Simulation summary

With r²SCAN, we obtain for orthorhombic tantalum rhodium silicide TaRhSi (space group Pnma) a reflectance (λ = 450 nm) of 49 %, a reflectance (λ = 550 nm) of 55 %, a reflectance (λ = 633 nm) of 57 % and a reflectance (λ = 650 nm) of 57 %. Calculations on tetragonal Pd-Ag-Sn compound Pd9Ag2Sn (space group P4/mmm) with r²SCAN yield a reflectance (λ = 450 nm) of 58 %, a reflectance (λ = 550 nm) of 61 %, a reflectance (λ = 633 nm) of 67 % and a reflectance (λ = 650 nm) of 67 %.